| compound | symmetry | case | functional | remark | top optical phonon [cm⁻¹] |
|---|---|---|---|---|---|
| Al2CS | R3m | - | PET-MAD-S 1.6 (machine-learned potential) | without LO-TO splitting | 743 |
| wurtzite AlP | P63mc | +1% uniaxial strain along [1-100] | PET-OMAD-S (machine-learned potential) | without LO-TO splitting | 430 |